Computed values

r2SCAN predicts that Sr2Cu2TeSeF2 (space group P4mm) has a gap slope with pressure of 73.2 meV/GPa, a calculated gap slope with log volume of -4.45 eV, a calculated least direct gap slope with log volume of -4.45 eV and a hydrostatic bulk modulus of 60.8 GPa. r2SCAN predicts that Mg2Pt4Si3Zn (space group #115) has a resistivity times mean free path along worst axis of 20.4 ×10⁻¹⁶ Ω m². r2SCAN+rVV10 gives Fe2Se3V (space group #11) a mean Bader charge (Fe) of 0.61 e, a mean Bader charge (V) of 1.22 e and a mean Bader charge (Se) of -0.81 e. r2SCAN+rVV10 gives C34H22N2S6 (space group #2) an electron mass (along a) of 0.62 m_e. r2SCAN predicts that Sc12Pd6Bi (space group Im-3) has a mean Bader basin volume (Sc) of 15.3 Å³, a mean Bader basin volume (Pd) of 29.8 Å³ and a mean Bader basin volume (Bi) of 42.9 Å³. r2SCAN predicts that C4CsKN6 (space group #15) has a volume of 18.6 Å³ per atom. r2SCAN gives LaPdScSe3 (space group P21/m) a mean Bader basin volume (La) of 21.4 Å³, a mean Bader basin volume (Pd) of 18.9 Å³, a mean Bader basin volume (Sc) of 10.8 Å³ and a mean Bader basin volume (Se) of 28.3 Å³. r2SCAN+U gives Ra2LuPuO6 (space group Fm-3m) a field gradient Vzz (O) of 1.66 ×10²¹ V/m², a field gradient's asymmetry (O) of 0.00, a quadrupole coupling size (O) of 1.03 MHz and a highest NQR line (O) of 0.308 MHz.